orthorhombic Pt6SnBi [Cmcm]
functional: DFT (r2SCAN)
density of states at the Fermi level: 0.551 per eV per atom

Zr5Ta4C5N4 [I4/mmm]
functional: DFT (r2SCAN)
cell volume per atom: 11.8 Å^3/atom

Ru4ZnSi3 [P4/mmm]
functional: DFT (r2SCAN)
modulus of elasticity in shear: 121 GPa
Young's modulus of elasticity: 314 GPa

hexagonal BaZnSi [P63/mmc]
functional: DFT (r2SCAN)
average energy of a set of vacancies: 1.71 eV

tetragonal CuMgZnAlS4 [I-4]
functional: hybrid DFT (HSE06)
computed smallest direct gap: 3.33 eV

antifluorite dirubidium selenide [Fm-3m]
functional: r2SCAN+rVV10
net magnetic moment μ: 0.00 μ_B/atom

rhombohedral PbPd7BrF15 [R3]
functional: r2SCAN0
remark: the magnetic order is undecided
net magnetic moment μ: 0.08 μ_B/atom

Na3La(O2)3 [P1]
functional: DD-RSH-CAM with spin-orbit coupling
computed DD-RSH-CAM minimum direct gap minus fundamental gap: 0.00 eV